{"compound": "low-density amorphous structure of InGaZnO4 at 4.75 grams per cubic centimetre", "system": "O atom (of a hydroxyl; neighbours Ga at 1.93 Å (which has 4 O), Zn at 2.18 Å (4 O); H at 0.975 Å; 0.98 Å from the defect) at interstitial H (charge +1; as a hydroxyl; nearest metals Ga at 2.4 Å, Zn at 2.5 Å, Zn at 2.7 Å, Zn at 2.7 Å and Zn at 3.2 Å)", "method": "r2SCAN ΔSCF", "remark": "a learned potential made the glass; without the cell's charged background, about 0.2 eV higher per unit of positive charge", "oxygen 1s core-level binding energy minus its mean value in the film without defects [eV]": 1.70}